Computed values

Within HSE06 ΔSCF on r2SCAN geometries, a Ga atom (with a share of the trapped electrons; neighbours O at 1.80 and 1.93 Å; nearest metal In at 2.66 Å; 1.65 Å from the defect) at an O vacancy holding one H (charge -1; as H on metal; the missing O was bonded to 1 In and 2 Ga; nearest metals Ga at 1.6 Å, Ga at 1.8 Å, In at 2.3 Å, Zn at 3.2 Å and Zn at 3.2 Å) in low-density a-InGaZnO4 (ρ = 4.75 g/cm³) (remark: not checked against measurements; a learned potential made the glass; metals trap two of the electrons, and in HSE06 such forms are almost never as stable as charge +1; without the cell's charged background, about 0.2 eV higher per unit of positive charge) is found to have a Ga 2p chemical shift in binding energy, referenced to the average of all Ga sites in the defect-free film of 0.00 eV.

Within HSE06 ΔSCF on r2SCAN geometries, a Ga atom (with a share of the trapped electrons; neighbours O at 1.83, 1.89 and 1.97 Å; nearest metal Ga at 2.45 Å; 1.73 Å from the defect) at an O vacancy (charge 0; the missing O was bonded to 3 Ga; nearest metals Ga at 1.3 Å, Ga at 1.7 Å, Ga at 3.0 Å, Ga at 3.2 Å and Ga at 3.3 Å) in amorphous form of Ga2O3 (remark: not checked against measurements; a learned potential made the glass; includes a lasting rearrangement of the glass) is found to have a Ga 2p chemical shift in binding energy, referenced to the average of all Ga sites in the defect-free film of -0.30 eV.

Within r2SCAN ΔSCF, Ga on N's site in wurtzite GaN (P63mc) (charge -2, atom: Ga with 4 Ga at 2.18 Å, part of the defect) (remark: such values missed their lab check, which had only other elements) is found to have a Ga 2p core-level shift (CLS) referenced to the ideal bulk crystal of -3.42 eV, an initial-state contribution to the Ga 2p core-level shift relative to the perfect crystal of -2.08 eV and a ΔEB(Ga 2p) due to final-state effects (vs. the pristine host) of -1.34 eV.

Within r2SCAN ΔSCF, a Ga atom (neighbours O at 1.90, 1.92, 1.93, 1.95 and 2.00 Å; nearest metal Ga at 2.89 Å; 2.28 Å from the defect) at an O vacancy (charge +2; the missing O was bonded to 1 Ga and 2 Zn; nearest metals Ga at 2.3 Å, Zn at 2.9 Å, Ga at 2.9 Å, Zn at 2.9 Å and Ga at 3.3 Å) in amorphous oxide of Ga and Zn in the atomic ratio 5:1 (remark: not checked against measurements; a learned potential made the glass; without the cell's charged background, about 0.2 eV higher per unit of positive charge) is found to have a Ga 2p chemical shift in binding energy, referenced to the average of all Ga sites in the defect-free film of 0.35 eV.

A pair made of an oxygen dopant on an arsenic site and a missing gallium atom in GaAs (charge -2, atom: Ga with 1 O at 2.00 Å and 3 As at 2.47 to 2.51 Å, 2.0 Å from the defect) was studied in HSE06 ΔSCF on r2SCAN geometries (remark: such values missed their lab check, which had only other elements; one k-point can split like atoms by about 0.3 eV), where its Ga 2p core-level shift (CLS) referenced to the ideal bulk crystal equals 0.07 eV.

A Ga atom (bonded to 3 O at 1.91 to 2.00 Å and 1 In at 2.96 Å; 1.6 Å from the defect's centre; 6.6 Å into the amorphous InGaZnO4 from the interface) at an O vacancy (charge 0; 6.5 Å into the amorphous InGaZnO4 from the interface) in a stack of bilayer of a-HfO2 on top of a-InGaZnO4 was studied in HSE06 ΔSCF (remark: atoms' shifts narrowly missed their lab check; one small model of the interface), where its XPS binding-energy shift of Ga 2p from the same atom's defect-free value equals -0.51 eV.

Within HSE06 ΔSCF, a Ga atom (bonded to 3 N at 1.89 to 2.00 Å and 1 O at 2.01 Å; 2.2 Å from the defect's centre; 0.4 Å into the GaN from the interface at the N face (000-1) of GaN) at interstitial H (charge +1; 2.5 Å into the GaN from the interface at the N face (000-1) of GaN) in a stack of SiO2/GaN system (polar GaN orientations) (remark: atoms' shifts narrowly missed their lab check; one small model of the interface) is found to have a Ga 2p XPS chemical shift relative to the average binding energy inside defect-free GaN of 1.50 eV.

A Ga atom (neighbours O at 1.85, 1.91, 1.94 and 1.96 Å; H at 1.69 Å; nearest metal Ga at 2.85 Å; 1.69 Å from the defect) at interstitial H (charge -1; as H on metal; nearest metals Ga at 1.7 Å, In at 1.9 Å, In at 3.0 Å, Ga at 3.0 Å and In at 3.2 Å) in amorphous mixed oxide of indium, gallium and zinc in the atomic proportions 2:1:2 was studied in r2SCAN ΔSCF (remark: not checked against measurements; a learned potential made the glass; usually not the lowest form at this charge; without the cell's charged background, about 0.2 eV higher per unit of positive charge), where its Ga 2p chemical shift in binding energy, referenced to the average of all Ga sites in the defect-free film equals -0.36 eV.

Within r2SCAN ΔSCF, a Ga atom (neighbours O at 1.80, 1.83, 1.93 and 1.96 Å; nearest metal Ga at 2.91 Å; 2.04 Å from the defect) at an O vacancy (charge +2; the missing O was bonded to 3 Ga; nearest metals Ga at 2.0 Å, Ga at 2.2 Å, Ga at 2.3 Å, Ga at 3.2 Å and Ga at 3.9 Å) in amorphous oxide of In and Ga in the atomic ratio 1:5 (remark: not checked against measurements; a learned potential made the glass; without the cell's charged background, about 0.2 eV higher per unit of positive charge) is found to have a Ga 2p chemical shift in binding energy, referenced to the average of all Ga sites in the defect-free film of 0.63 eV.

Within HSE06 ΔSCF, a Ga atom (bonded to 1 H at 1.57 Å, 1 O at 1.86 Å and 2 As at 2.48 to 2.59 Å; 0.5 Å into the In0.5Ga0.5As from the interface) in a stack of Al2O3 on In0.5Ga0.5As(001) with cation termination (remark: atoms' shifts narrowly missed their lab check; one small model of the interface; the alloy is an ordered stand-in) is found to have a Ga 2p BE shift (reference: mean peak position inside the In0.5Ga0.5As) of -0.42 eV.

Within r2SCAN ΔSCF, a Ga atom (neighbours O at 1.87, 1.92, 1.93, 1.95 and 2.00 Å; nearest metal In at 2.97 Å) in amorphous In-Ga-Zn oxide (In:Ga:Zn = 3:1:2) (defect-free, quenched sample 6) (remark: not checked against measurements; a learned potential made the glass) is found to have a Ga 2p chemical shift in binding energy, referenced to the average of all Ga sites in the defect-free film of -0.09 eV.

A Ga atom (with a share of the trapped electrons; neighbours O at 1.88, 1.89, 1.96 and 2.02 Å; nearest metal In at 2.63 Å; 1.99 Å from the defect) at an O vacancy (charge 0; the missing O was bonded to 1 In and 2 Ga; nearest metals In at 1.4 Å, Ga at 2.0 Å, Ga at 2.5 Å, Zn at 3.5 Å and Ga at 3.5 Å) in amorphous mixed oxide of indium, gallium and zinc in the atomic proportions 2:3:1 was studied in HSE06 ΔSCF on r2SCAN geometries (remark: not checked against measurements; a learned potential made the glass), where its Ga 2p chemical shift in binding energy, referenced to the average of all Ga sites in the defect-free film equals -0.78 eV.

Within r2SCAN ΔSCF, the metal atom (of those within 4 Å) whose 1s level changes most at an O vacancy (charge +2) in amorphous In-Ga oxide (In:Ga = 2:1) (remark: not checked against measurements; a learned potential made the glass; without the cell's charged background, about 0.2 eV higher per unit of positive charge; some sites aren't minima in HSE06; some sites include a lasting rearrangement of the glass) is found to have a Ga 2p XPS binding-energy shift from the element's average in the defect-free film (mean over 4 Ga-occupied sites) of 0.32 eV, a minimum Ga 2p core-level shift (CLS) across 4 Ga sites, referenced to the mean Ga binding energy in the defect-free film of -0.16 eV and a Ga 2p binding energy minus its mean over Ga atoms in the defect-free film, highest of 4 sites where the atom in question is Ga of 0.63 eV.

A Ga atom (bonded to 4 O at 1.79 to 1.85 Å; 3.1 Å from the defect's centre; 2.1 Å into the amorphous InGa3Zn2O8 from the interface) at C on O's site with added H (charge +3; 0.7 Å into the amorphous InGa3Zn2O8 from the interface) in a stack of bilayer of a-HfO2 on top of a-InGa3Zn2O8 was studied in PBEsol ΔSCF on HSE06 geometries (remark: atoms' shifts narrowly missed their lab check; one small model of the interface; includes a wider rearrangement of the stack; atoms move off their sites; a lower structure may be missing), where its Ga 2p CLS vs. mean BE inside defect-free a-InGa3Zn2O8 equals 0.22 eV, its initial-state contribution to the Ga 2p core-level shift relative to the mean line position inside defect-free amorphous InGa3Zn2O8 equals 0.24 eV and its final-state contribution to the Ga 2p core-level shift relative to the mean line inside defect-free amorphous InGa3Zn2O8 equals -0.02 eV.

Within HSE06 ΔSCF on r2SCAN geometries, a Ga atom (with a share of the trapped electrons; neighbours O at 1.92, 1.99, 2.06 and 2.16 Å; nearest metal Ga at 2.56 Å; 1.7 Å from the defect) at an O vacancy (charge 0; the missing O was bonded to 1 In and 2 Ga; nearest metals Ga at 1.7 Å, Ga at 1.7 Å, In at 2.5 Å, In at 2.9 Å and Ga at 3.2 Å) in amorphous oxide of In and Ga in the atomic ratio 1:1 (remark: not checked against measurements; a learned potential made the glass) is found to have a Ga 2p chemical shift in binding energy, referenced to the average of all Ga sites in the defect-free film of -0.42 eV.

Within r2SCAN ΔSCF, a Ga atom (with a share of the trapped electrons; neighbours O at 1.89, 1.90 and 1.96 Å; nearest metal Ga at 2.49 Å; 2.37 Å from the defect) at interstitial H (charge -1; as a hydroxyl; nearest metals Zn at 2.3 Å, Ga at 2.4 Å, Ga at 2.4 Å, In at 2.8 Å and In at 3.2 Å) in amorphous mixed oxide of indium, gallium and zinc in the atomic proportions 1:3:2 (remark: not checked against measurements; a learned potential made the glass; metals trap two of the electrons, and in HSE06 such forms are almost never as stable as charge +1; includes a lasting rearrangement of the glass; without the cell's charged background, about 0.2 eV higher per unit of positive charge) is found to have a Ga 2p chemical shift in binding energy, referenced to the average of all Ga sites in the defect-free film of 0.05 eV.

Within LAK ΔSCF on r2SCAN geometries, a Ga atom (neighbours O at 1.82, 1.88 and 1.88 Å; H at 1.64 Å; nearest metal Zn at 3.06 Å; 1.64 Å from the defect) at an O vacancy holding one H (charge +1; as H on metal; the missing O was bonded to 1 In, 1 Ga and 1 Zn; nearest metals Ga at 1.7 Å, Zn at 2.1 Å, In at 2.1 Å, In at 3.6 Å and In at 3.8 Å) in amorphous mixed oxide of indium, gallium and zinc in the atomic proportions 2:1:1 (remark: not checked against measurements; a learned potential made the glass; without the cell's charged background, about 0.2 eV higher per unit of positive charge) is found to have a Ga 2p chemical shift in binding energy, referenced to the average of all Ga sites in the defect-free film of 0.19 eV.

Within PBEsol ΔSCF on r2SCAN geometries, a pair made of a fluorine dopant on an oxygen site and a gallium dopant on an indium site in c-In2O3 (charge +1, on the In site with 6 O at 2.13 to 2.23 Å, atom: Ga with 5 O at 1.90 to 2.09 Å, part of the defect) (remark: such values missed their lab check, which had only other elements) is found to have a Ga 2p core-level shift with respect to Ga_In in the 0 charge state of 0.55 eV.

Within r2SCAN ΔSCF, a Ga atom (with a share of the trapped electrons; neighbours O at 1.86, 1.96, 2.01 and 2.14 Å; nearest metal In at 2.91 Å; 1.93 Å from the defect) at an O vacancy (charge 0; the missing O was bonded to 1 In and 3 Ga; nearest metals In at 1.8 Å, Ga at 1.9 Å, Ga at 2.3 Å, Ga at 2.3 Å and Ga at 3.2 Å) in amorphous oxide of In and Ga in the atomic ratio 1:2 (remark: not checked against measurements; a learned potential made the glass) is found to have a Ga 2p chemical shift in binding energy, referenced to the average of all Ga sites in the defect-free film of -0.37 eV.

Within HSE06 ΔSCF on r2SCAN geometries, a random atom in amorphous Ga-Zn oxide (Ga:Zn = 1:5) (defect-free) (remark: not checked against measurements; a learned potential made the glass) is found to have a ΔEB(Ga 2p) relative to the Ga average in the defect-free film (mean of 4 sites) of -0.08 eV, a ΔBE(Ga 2p) relative to the Ga mean in the defect-free film (min of 4 sites) of -0.31 eV, a highest Ga 2p core-level shift among 4 sites, relative to the mean Ga 2p binding energy of the defect-free film of 0.11 eV, a Ga 2p binding energy shift scatter (1σ, 4 sites) of 0.21 eV, a ΔEB(O 1s) relative to the O average in the defect-free film (mean of 16 sites) of 0.14 eV and a ΔBE(O 1s) relative to the O mean in the defect-free film (min of 16 sites) of -0.32 eV.

A Ga atom (neighbours O at 1.83, 1.83 and 1.86 Å; H at 1.63 Å; nearest metal Zn at 3.02 Å; 1.63 Å from the defect) at an O vacancy holding one H (charge +1; as H on metal; the missing O was bonded to 1 Ga and 2 Zn; nearest metals Ga at 1.8 Å, Zn at 1.9 Å, Zn at 2.3 Å, Zn at 2.6 Å and Ga at 3.3 Å) in amorphous mixed oxide of indium, gallium and zinc in the atomic proportions 1:3:6 was studied in r2SCAN ΔSCF (remark: not checked against measurements; a learned potential made the glass; without the cell's charged background, about 0.2 eV higher per unit of positive charge), where its Ga 2p chemical shift in binding energy, referenced to the average of all Ga sites in the defect-free film equals 0.46 eV.

A Ga atom (bonded to 1 O at 1.84 Å and 3 N at 1.93 to 1.95 Å; 1.1 Å into the Al0.25Ga0.75N from the interface at the Ga face (0001) of Al0.25Ga0.75N) in a stack of Al2O3 on Al0.25Ga0.75N(0001) was studied in PBEsol ΔSCF on HSE06 geometries (remark: atoms' shifts narrowly missed their lab check; one small model of the interface; the glass has partly ordered), where its Ga 2p BE shift (reference: mean peak position inside the Al0.25Ga0.75N) equals 0.19 eV, its gallium 2p binding energy shift excluding final-state effects, measured from the average line inside the Al0.25Ga0.75N equals -0.03 eV and its Ga 2p final-state shift vs. the mean BE inside the Al0.25Ga0.75N layer equals 0.22 eV.